DFT results

We ran r²SCAN on UAl in Pmma and found that its electric field gradient (EFG) V_zz at aluminum nuclei is 0.94 ×10²¹ V/m², its electric field gradient asymmetry η at the aluminum nucleus is 0.85, its Al quadrupolar coupling magnitude is 3.32 MHz and its highest pure quadrupole resonance frequency of aluminum is 0.901 MHz.